First-principles data

calcium tin ruthenium oxide (Ca2SnRuO6) (P21/c), Ru-99 Mossbauer data | r2SCAN | isomer shift against Ru metal (Ru): -0.31 mm/s | quadrupole coupling (Ru): 1.30 mm/s | field gradient Vzz (Ru): 16.7 ×10²¹ V/m² | field gradient's asymmetry (Ru): 0.05
Zr3Ru intermetallic (Cmcm), Ru-99 Mossbauer data | r2SCAN | isomer shift against Ru metal (Ru): 0.23 mm/s | quadrupole coupling (Ru): 0.78 mm/s | field gradient Vzz (Ru): 10.1 ×10²¹ V/m² | field gradient's asymmetry (Ru): 0.01
ruthenium selenide (Ru3Se8) (R-3), Ru-99 Mossbauer data | r2SCAN | isomer shift against Ru metal (Ru): -0.52 mm/s
CoRuRh2 intermetallic (P4/mmm), Ru-99 Mossbauer data | r2SCAN | isomer shift against Ru metal (Ru): -0.03 mm/s | quadrupole coupling (Ru): -0.15 mm/s | field gradient Vzz (Ru): -1.92 ×10²¹ V/m² | field gradient's asymmetry (Ru): 0.00
SrNiRuGa2 intermetallic (I-4m2), Ru-99 Mossbauer data | r2SCAN | isomer shift against Ru metal (Ru): -0.37 mm/s | quadrupole coupling (Ru): 0.40 mm/s | field gradient Vzz (Ru): 5.21 ×10²¹ V/m² | field gradient's asymmetry (Ru): 0.00
rhodium ruthenium fluoride (RhRuF6) (R-3), Ru-99 Mossbauer data | r2SCAN | isomer shift against Ru metal (Ru): -0.73 mm/s | quadrupole coupling (Ru): 1.37 mm/s | field gradient Vzz (Ru): 17.7 ×10²¹ V/m² | field gradient's asymmetry (Ru): 0.01
barium aluminum ruthenium oxide (Ba2AlRuO6) (Fm-3m), Ru-99 Mossbauer data | r2SCAN | isomer shift against Ru metal (Ru): -0.07 mm/s | quadrupole coupling (Ru): 0.01 mm/s | field gradient Vzz (Ru): 0.147 ×10²¹ V/m² | field gradient's asymmetry (Ru): 0.00
potassium ruthenium tungsten oxide (K2RuW3O12) (R-3m), Ru-99 Mossbauer data | r2SCAN | isomer shift against Ru metal (Ru): -0.19 mm/s | quadrupole coupling (Ru): 1.47 mm/s | field gradient Vzz (Ru): 18.9 ×10²¹ V/m² | field gradient's asymmetry (Ru): 0.10
K3NaRu2O8 (C2/c), 99Ru Mössbauer spectrum | r2SCAN | isomer shift against Ru metal (Ru): 0.45 mm/s | quadrupole coupling (Ru): 0.17 mm/s | field gradient Vzz (Ru): 2.26 ×10²¹ V/m² | field gradient's asymmetry (Ru): 0.86
Zr3CoRu2 (P4/mmm), 99Ru Mössbauer spectrum | r2SCAN | isomer shift against Ru metal (Ru): -0.01 mm/s | quadrupole coupling (Ru): 0.02 mm/s | field gradient Vzz (Ru): 0.29 ×10²¹ V/m² | field gradient's asymmetry (Ru): 0.00
zirconium ruthenium arsenide (ZrRuAs) (Pnma), Ru-99 Mossbauer data | r2SCAN | isomer shift against Ru metal (Ru): -0.51 mm/s | quadrupole coupling (Ru): 0.30 mm/s | field gradient Vzz (Ru): 3.91 ×10²¹ V/m² | field gradient's asymmetry (Ru): 0.19
RuRh3Al4 (Pmmm), 99Ru Mössbauer spectrum | r2SCAN | isomer shift against Ru metal (Ru): -0.45 mm/s | quadrupole coupling (Ru): -0.48 mm/s | field gradient Vzz (Ru): -6.20 ×10²¹ V/m² | field gradient's asymmetry (Ru): 0.08
iron ruthenium aluminum silicide (FeRuAlSi) (F-43m), Ru-99 Mossbauer data | r2SCAN | isomer shift against Ru metal (Ru): -0.28 mm/s | quadrupole coupling (Ru): -0.02 mm/s | field gradient Vzz (Ru): -0.31 ×10²¹ V/m² | field gradient's asymmetry (Ru): 0.00
sodium lithium ruthenium oxide (Na3LiRuO5) (P-1), Ru-99 Mossbauer data | r2SCAN | isomer shift against Ru metal (Ru): 0.31 mm/s | quadrupole coupling (Ru): 0.79 mm/s | field gradient Vzz (Ru): 10.2 ×10²¹ V/m² | field gradient's asymmetry (Ru): 0.74
praseodymium ruthenium phosphide (PrRu4P12) (Im-3), Ru-99 Mossbauer data | r2SCAN | isomer shift against Ru metal (Ru): -0.21 mm/s | quadrupole coupling (Ru): 0.59 mm/s | field gradient Vzz (Ru): 7.58 ×10²¹ V/m² | field gradient's asymmetry (Ru): 0.00
ruthenium copper phosphide (RuCuP) (Pmn21), Ru-99 Mossbauer data | r2SCAN | isomer shift against Ru metal (Ru): -0.47 mm/s | quadrupole coupling (Ru): -0.26 mm/s | field gradient Vzz (Ru): -3.33 ×10²¹ V/m² | field gradient's asymmetry (Ru): 0.18
Tl3RuO7 (Pbam), 99Ru Mössbauer spectrum | r2SCAN | isomer shift against Ru metal (Ru): 0.11 mm/s | quadrupole coupling (Ru): 0.66 mm/s | field gradient Vzz (Ru): 8.47 ×10²¹ V/m² | field gradient's asymmetry (Ru): 0.17
Y5RuPd2 (Pbam), 99Ru Mössbauer spectrum | r2SCAN | isomer shift against Ru metal (Ru): 0.42 mm/s | quadrupole coupling (Ru): -0.89 mm/s | field gradient Vzz (Ru): -11.5 ×10²¹ V/m² | field gradient's asymmetry (Ru): 0.02
Ni4RuZn5 intermetallic (Pmmm), Ru-99 Mossbauer data | r2SCAN | isomer shift against Ru metal (Ru): -0.49 mm/s | quadrupole coupling (Ru): -0.03 mm/s
Sc2RuZn2 intermetallic (I4/mmm), Ru-99 Mossbauer data | r2SCAN | isomer shift against Ru metal (Ru): 0.01 mm/s | quadrupole coupling (Ru): 0.72 mm/s | field gradient Vzz (Ru): 9.31 ×10²¹ V/m² | field gradient's asymmetry (Ru): 0.00
barium ruthenium oxide (BaRu2O6) (Pbam), Ru-99 Mossbauer data | r2SCAN | isomer shift against Ru metal (Ru): 0.02 mm/s | quadrupole coupling (Ru): 0.19 mm/s | field gradient Vzz (Ru): 2.51 ×10²¹ V/m² | field gradient's asymmetry (Ru): 0.74
NbMnCoRu intermetallic (F-43m), Ru-99 Mossbauer data | r2SCAN | isomer shift against Ru metal (Ru): 0.04 mm/s | quadrupole coupling (Ru): 0.00 mm/s
calcium ruthenium boride (CaRu3B2) (P6/mmm), Ru-99 Mossbauer data | r2SCAN | isomer shift against Ru metal (Ru): -0.18 mm/s | quadrupole coupling (Ru): 0.73 mm/s | field gradient Vzz (Ru): 9.42 ×10²¹ V/m² | field gradient's asymmetry (Ru): 0.90
V5Mn4Ru intermetallic (P4/mmm), Ru-99 Mossbauer data | r2SCAN | isomer shift against Ru metal (Ru): 0.10 mm/s | quadrupole coupling (Ru): 0.20 mm/s | field gradient Vzz (Ru): 2.54 ×10²¹ V/m² | field gradient's asymmetry (Ru): 0.00
titanium ruthenium rhodium antimonide (TiRuRhSb) (I-4m2), Ru-99 Mossbauer data | r2SCAN | isomer shift against Ru metal (Ru): -0.52 mm/s | quadrupole coupling (Ru): -0.17 mm/s | field gradient Vzz (Ru): -2.22 ×10²¹ V/m² | field gradient's asymmetry (Ru): 0.00
K2Ru(SO4)2·6H2O (P21/c), Ru-99 Mossbauer data | r2SCAN | isomer shift against Ru metal (Ru): -1.04 mm/s | quadrupole coupling (Ru): -0.26 mm/s | field gradient Vzz (Ru): -3.33 ×10²¹ V/m² | field gradient's asymmetry (Ru): 0.44
hafnium ruthenium nitride (Hf6RuN) (P-1), Ru-99 Mossbauer data | r2SCAN | isomer shift against Ru metal (Ru): 0.08 mm/s | quadrupole coupling (Ru): 1.05 mm/s | field gradient Vzz (Ru): 13.6 ×10²¹ V/m² | field gradient's asymmetry (Ru): 0.11
ruthenium oxide (RuO3) (P6322), Ru-99 Mossbauer data | r2SCAN | isomer shift against Ru metal (Ru): 0.27 mm/s | quadrupole coupling (Ru): 0.04 mm/s | field gradient Vzz (Ru): 0.58 ×10²¹ V/m² | field gradient's asymmetry (Ru): 0.00
Sc4RuCu3 intermetallic (P4/mmm), Ru-99 Mossbauer data | r2SCAN | isomer shift against Ru metal (Ru): -0.04 mm/s | quadrupole coupling (Ru): 0.40 mm/s | field gradient Vzz (Ru): 5.19 ×10²¹ V/m² | field gradient's asymmetry (Ru): 0.00
Ca2La3Ru intermetallic (Immm), Ru-99 Mossbauer data | r2SCAN | isomer shift against Ru metal (Ru): 0.36 mm/s | quadrupole coupling (Ru): 0.10 mm/s | field gradient Vzz (Ru): 1.31 ×10²¹ V/m² | field gradient's asymmetry (Ru): 0.00
V5W4Ru intermetallic (P4/mmm), Ru-99 Mossbauer data | r2SCAN | isomer shift against Ru metal (Ru): 0.06 mm/s | quadrupole coupling (Ru): -0.41 mm/s | field gradient Vzz (Ru): -5.35 ×10²¹ V/m² | field gradient's asymmetry (Ru): 0.00
VRu2Rh5 (Fmm2), 99Ru Mössbauer spectrum | r2SCAN | isomer shift against Ru metal (Ru): -0.03 mm/s | quadrupole coupling (Ru): -0.14 mm/s | field gradient Vzz (Ru): -1.85 ×10²¹ V/m² | field gradient's asymmetry (Ru): 0.00